Calculated properties

We ran B2GP-PLYP-D3(BJ)//ωB97X-D3(BJ) on the gas-phase dissociative ionization e⁻ + Ir(hfac)(cod) → Ir(hfac) + cod⁺ + 2 e⁻ (cod: 1,5-cyclooctadiene, hfac: hexafluoroacetylacetonato) (remark: not checked against measurements) and found that its thermochemical threshold energy at 0 K is 14.03 eV.
When the gas-phase ion-pair formation e⁻ + ZrOI → ZrI⁺ + O⁻ + e⁻ is calculated with B2GP-PLYP-D3(BJ)//ωB97X-D3(BJ) (remark: not checked against measurements), the thermochemical threshold energy at 0 K is 13.00 eV.
When the electron-attachment-induced cleavage of vapor-phase MoSCl into neutral MoCl and the atomic sulfur anion is calculated with r2SCAN-D4//ωB97X-D3(BJ) (remark: not checked against measurements), the thermochemical threshold energy at 0 K is 2.39 eV.
We ran ωB97M-V//ωB97X-D3(BJ) on the gas-phase dissociative ionization e⁻ + TiF4(NMe3) → TiF3(NMe3) + F⁺ + 2 e⁻ (remark: not checked against measurements) and found that its thermochemical threshold energy at 0 K is 22.68 eV.
When the gas-phase dissociative ionization e⁻ + SnH2(NMe2) → SnH(NMe2)⁺ + H + 2 e⁻ is calculated with B2GP-PLYP-D3(BJ)//ωB97X-D3(BJ) (remark: not checked against measurements), the thermochemical threshold energy at 0 K is 9.12 eV.
We ran PBE0-D3(BJ)//ωB97X-D3(BJ) on the electron-impact fragmentation of SeO(OH)2 gas into the cation Se(OH)2⁺ and the atomic anion O⁻ (remark: not checked against measurements) and found that its thermochemical threshold energy at 0 K is 11.37 eV.
When the gas-phase ion-pair formation e⁻ + ZrCl3(OEt) → ZrCl3⁻ + OEt⁺ (rearranged) + e⁻ is calculated with PBE0-D3(BJ)//ωB97X-D3(BJ) (remark: not checked against measurements; a ground state's spin is unsure), the thermochemical threshold energy at 0 K is 9.94 eV.
When the gas-phase dissociative electron attachment e⁻ + SeCl(NHMe) → Se(NHMe)⁻ + Cl is calculated with PBE0-D3(BJ)//ωB97X-D3(BJ) (remark: not checked against measurements), the thermochemical threshold energy at 0 K is 1.33 eV.
When gas-phase dissociative attachment (e + Si(CF3)2 → CF3⁻ + Si(CF3)) is calculated with ωB97M-V//ωB97X-D3(BJ) (remark: not checked against measurements), the thermochemical threshold energy at 0 K is 1.25 eV.
We ran r2SCAN-D4//ωB97X-D3(BJ) on the gas-phase ion-pair formation e⁻ + HfCp(NH2)2 → Hf(NH2)2⁺ + Cp⁻ + e⁻ (remark: not checked against measurements) and found that its thermochemical threshold energy at 0 K is 8.79 eV.
We ran ωB97M-V//ωB97X-D3(BJ) on the gas-phase dissociative electron attachment e⁻ + MoCp(NH2)2 → Mo(NH2)2⁻ + Cp (remark: not checked against measurements; a ground state's spin is unsure) and found that its thermochemical threshold energy at 0 K is 2.91 eV.
When the gas-phase ion-pair formation e⁻ + SnH(vinyl) → Sn(vinyl)⁺ + H⁻ + e⁻ is calculated with ωB97M-V//ωB97X-D3(BJ) (remark: not checked against measurements), the thermochemical threshold energy at 0 K is 8.55 eV.